DFT results

## Hf2Ni2Ir2ZnAl (space group P-4m2)
r2SCAN results
states at the Fermi level per eV per atom of its element (Hf 5d): 0.43
states at the Fermi level per eV per atom of its element (Ni 3d): 0.61
states at the Fermi level per eV per atom of its element (Ir 5d): 0.34
states at the Fermi level per eV per atom of its element (Zn 3d): 0.007
states at the Fermi level per eV per atom of its element (Al 3p): 0.28

## AuSb₃ (space group Cmmm, #65)
r²SCAN+rVV10 results
states at the Fermi level per eV per atom of its element (Au 5d): 0.11
states at the Fermi level per eV per atom of its element (Sb 5s): 0.051
states at the Fermi level per eV per atom of its element (Sb 5p): 0.47

## W₂Ni₃Si (space group Amm2, #38)
r2SCAN results
states at the Fermi level per eV per atom of its element (W 5d): 0.70
states at the Fermi level per eV per atom of its element (Ni 3d): 0.72
states at the Fermi level per eV per atom of its element (Si 3p): 0.13

## Sr2Pt6Ge3 (space group P-62m)
r2SCAN results
states at the Fermi level per eV per atom of its element (Sr 4d): 0.25
states at the Fermi level per eV per atom of its element (Pt 5d): 0.34
states at the Fermi level per eV per atom of its element (Ge 4s): 0.041
states at the Fermi level per eV per atom of its element (Ge 4p): 0.40

## Y₂Rh₆Si (space group Fm3̄m, #225)
r2SCAN results
states at the Fermi level per eV per atom of its element (Y 4d): 0.25
states at the Fermi level per eV per atom of its element (Rh 4d): 0.99
states at the Fermi level per eV per atom of its element (Si 3p): 0.16

## Ag₁₄AuIn (space group Amm2, #38)
r2SCAN results
states at the Fermi level per eV per atom of its element (Ag 4d): 0.038
states at the Fermi level per eV per atom of its element (Au 5d): 0.063
states at the Fermi level per eV per atom of its element (In 5s): 0.074
states at the Fermi level per eV per atom of its element (In 5p): 0.48

## Ni₅GeSb (space group P4/mmm, #123)
r2SCAN results
states at the Fermi level per eV per atom of its element (Ni 3d): 0.49
states at the Fermi level per eV per atom of its element (Ge 4s): 0.050
states at the Fermi level per eV per atom of its element (Ge 4p): 0.12
states at the Fermi level per eV per atom of its element (Sb 5s): 0.024
states at the Fermi level per eV per atom of its element (Sb 5p): 0.47

## Nb₂VW₂Mo₄ (space group C2/m, #12)
r2SCAN results
states at the Fermi level per eV per atom of its element (Nb 4d): 0.38
states at the Fermi level per eV per atom of its element (V 3d): 0.64
states at the Fermi level per eV per atom of its element (W 5d): 0.36
states at the Fermi level per eV per atom of its element (Mo 4d): 0.37

## Sc₄Mg₃Fe (space group P4/mmm, #123)
r2SCAN results
states at the Fermi level per eV per atom of its element (Sc 3d): 0.91
states at the Fermi level per eV per atom of its element (Fe 3d): 1.19

## TiPd₈In₂ (space group C2/m, #12)
r2SCAN results
states at the Fermi level per eV per atom of its element (Ti 3d): 1.28
states at the Fermi level per eV per atom of its element (Pd 4d): 0.28
states at the Fermi level per eV per atom of its element (In 5s): 0.10
states at the Fermi level per eV per atom of its element (In 5p): 0.36

## La2Pt4SbAs3 (space group P-4m2)
r2SCAN results
states at the Fermi level per eV per atom of its element (As 4p): 0.24

## V₄Co₅ (space group I4/mmm, #139)
r2SCAN results
states at the Fermi level per eV per atom of its element (V 3d): 0.87
states at the Fermi level per eV per atom of its element (Co 3d): 0.53

## BaCo₁₂B₆ (space group R3̄m, #166)
r2SCAN results
states at the Fermi level per eV per atom of its element (Ba 5d): 0.21
states at the Fermi level per eV per atom of its element (Co 3d): 0.55
states at the Fermi level per eV per atom of its element (B 2p): 0.15

## Mn₁₂SiP₃ (space group P1, #1)
r2SCAN results
states at the Fermi level per eV per atom of its element (Mn 3d): 0.64
states at the Fermi level per eV per atom of its element (Si 3p): 0.34
states at the Fermi level per eV per atom of its element (P 3p): 0.18

## Y₂FeC₄ (space group Ibam, #72)
r2SCAN results
states at the Fermi level per eV per atom of its element (Y 4d): 0.023
states at the Fermi level per eV per atom of its element (Fe 3d): 0.065
states at the Fermi level per eV per atom of its element (C 2p): 0.015

## Co2PdNb4Se12 (space group C2/m)
r²SCAN+rVV10 results
states at the Fermi level per eV per atom of its element (Co 3d): 0.078
states at the Fermi level per eV per atom of its element (Pd 4d): 0.14
states at the Fermi level per eV per atom of its element (Nb 4d): 0.21
states at the Fermi level per eV per atom of its element (Se 4p): 0.063